DFT results

Task: estimate the r²SCAN result for PbF4 (space group No. 171).
Answer: magnetization M 0.00 μ_B/atom